Within r²SCAN+rVV10, N/Rh(111) with 8.0 N atoms nm⁻² adsorbed on the originally clean surface (0.75 nm² cell) (remark: r2SCAN+rVV10's magnetism here may be an artefact) is found to have a number of back bonds broken in the simulation cell of 0.